DFT results

| Formula | Symmetry | Case | Method | Remark | Result |
|---|---|---|---|---|---|
| Mg3CdZn3O7 | R3m | +2.4% biaxial strain in the (0001) plane | PBEsol | - | harmonic mean of the directional hole effective masses 0.597 m_e; strain energy 9.509 meV atom⁻¹; ⟨σ_∥⟩ (tension positive) 5.130 GPa |
| Li3CuF6 | R3 | - | HSE06 | - | maximum local spin moment 1.214 Bohr magnetons |
| TiMnSe4 | C2/m | - | optPBE-vdW | - | total magnetic moment per atom 0.47 Bohr magnetons per atom |
| ordered AlP0.5As0.5 | R-3m | - | SCAN+rVV10 | - | formation enthalpy -0.34 eV/atom |
| KScIn2Br6 | R3 | R3 order with 60% unlike pairs | r2SCAN | - | volume per atom 36.2 Å³ per atom |
| YMnRh2 | Pmmm | - | PET-OMat-S (machine-learned potential) | - | bulk modulus 120 GPa |
| CoPd2 | C2/m | no spin | HSE06 | - | average DOS within approximately ±0.2 eV of the Fermi level 0.811 states/eV per atom |
| AgSn2Sb | R-3m | -1% biaxial strain in the (0001) plane | LDA | - | theoretical bandgap 0.00 eV |
| COTe | R3m | at 2 GPa | PET-OMat-S+D3(BJ) (machine-learned potential) | - | volume per atom 21.8 Å³ per atom |
| Fr3KBr4 | Cmmm | -1.5% uniaxial strain along [010] | v2-sregTM | - | electron effective mass 0.37 m_e |
| Hf2FeCd | P4/mmm | - | PBEsol | doubtful | mean nearest-neighbour (NN) spacing 2.758 Å; unit cell dimension a 3.047 Å; c-axis lattice parameter 7.622 Å; average distance from the Cd site to its 12 nearest neighbors 3.091 Å |
| V3Al2C2N3 | R3m | on the lattice of V3Cr2C2N3 | r2SCAN | - | average DOS within approximately ±0.2 eV of the Fermi level 0.399 states/eV per atom |